Calculated properties

Formula; Space group; Case; Method; Remark; Result
(10-10)-oriented Pb3Se2Te surface; #164; slab thickness = 11.4 Å; HSE06; -; surface energy σ 0.34 J/m^2
La3Y2LuO9; P3m1; N substituting for O (next to 2 La, 1 Lu and 1 Y), 3.7% N; r2SCAN+D3(BJ)-ATM; -; "total spin magnetic moment of the cell 1 μB; maximum atom-resolved spin moment 0.753 μB"
SrCu3Ge2; #194; neutral copper vacancy (7-fold site), 36-atom supercell, elemental reference states; HSE06; doubtful: it includes the strain energy of another functional's geometry; formation energy E_f 0.69 eV
NbPtGe; P-6m2; (11-20) surface, 8.6 Å film; HSE06; -; density of states within about 0.2 eV of the Fermi energy 0.399 states/eV per atom
MgNi2Al; #225; neutral antisite nickel on the aluminum sublattice, periodic cell with 32 atoms; r²SCAN; -; "average outward breathing displacement of the defect's nearest neighbours -0.005 Å; max. displacement of host atoms 0.038 Å"
Ta2Te3; -; selenium substituting for tellurium (site 1 of 3) in a sheet, 1 in every 18 substituted; GGA-PBEsol; -; substitutional energy -0.67 eV
Sc2Ni6B; #225; carbon substituting for boron, 1 in every 4 substituted; r²SCAN; -; substitutional energy 1.05 eV
(1 0 1)-oriented β-silver cadmium iodide surface; #121; slab thickness = 11.3 Å; LDA; -; electron affinity χ 4.11 eV
ordered Mg0.625Zn0.375O; #6; neutral oxygen vacancy (site 5 of 8), periodic cell with 32 atoms; DD-RSH-CAM; doubtful; theoretical widest band gap in the vicinity of the Fermi level 2.604 eV
CsZnAs; #187; neutral cesium vacancy, 36-atom supercell, elemental reference states; SOGGA; doubtful: it includes the strain energy of another functional's geometry; formation energy E_f 1.63 eV
(10-10)-oriented LaIr2PdAl4 surface; #166; slab thickness = 3.7 Å; HSE06; -; work function φ 3.67 eV
(0 1 0)-oriented MgCd2STe2 surface; #8; slab thickness = 11.0 Å; PBEsol+D3(BJ); -; electron affinity χ 3.66 eV
BaAg2Zn2; #139; mercury substituting for zinc, 1 in every 10 substituted; HSE06; -; density of states within about 0.4 eV of the Fermi energy 0.419 states/eV per atom
Cs2AuCuSe2; C2/m; (010) surface, 8.1 Å film; GGA-PBEsol; -; ionization potential (IP) 2.84 eV
(1 1 0)-oriented YScCu surface; #107; slab thickness = 7.0 Å; r2SCAN+D3(BJ)-ATM; -; density of states within about 0.2 eV of the Fermi energy 1.418 states/eV per atom
Sr4GeTeI2; P2/m; neutral I-on-Te antisite, 32-atom cell, from the pure elements; HSE06; doubtful: it includes the strain energy of another functional's geometry; formation energy E_f 1.32 eV